Ba3Rh(CN)3 (space group P63/m) by DFT (r2SCAN) => nearest neighbours (C–N) 1.23 Å, nearest neighbours (Rh–C) 1.90 Å, nearest neighbours (Ba–N) 2.76 Å